rev-vdW-DF2 run on bare Rh(111), ordered monolayer of the sulfonic acid C6H6O3S (R-SO3H → RSO3* + ½ H2, R = phenyl), 4.6 molecules per nm², 2 per cell (remark: this kind of calculation missed its lab check; such tilts were far too large) finished: average angle between the molecular tails and the surface normal = 1 deg